First-principles data

Compound	Symmetry	Case	Functional	Remark	Result	observed
(001) TiMoCo₂Ge₂ surface	No. 122	treated as non-magnetic	r²SCAN+rVV10	-	surface energy σ 3.1 J/m²	-
TlFeO(CO3)	P2/c	-	r²SCAN+U	-	total magnetic moment per atom 0.0 μB per atom	-
PrCuO₃	No. 167	-	r²SCAN+U	4f levels left out	theoretical energy gap 0.8 eV	-
Ni₂Co₂SeS₇	No. 6	-	DFT (r2SCAN)	-	E_form -0.4 eV atom⁻¹	-
Co₂FeRuS₅	No. 82	-	r²SCAN+rVV10	-	cell volume per atom 16 Å³ per atom	-
Zr₂SiN₄	No. 11	-	DFT (r2SCAN)	-	cell volume per atom 13 Å³ per atom	-
rock-salt scandium arsenide	No. 225	-	MS2	-	E_form -1.5 eV atom⁻¹	formation enthalpy = -272.7 kJ/mol (NaCl type, 298 K)
Zn₂InRuO₆	No. 146	-	DFT (r2SCAN)	-	density 6.66 g/cm³; energy relative to the most stable decomposition products 40 meV per atom; cohesive energy of the solid 4.32 eV atom⁻¹	-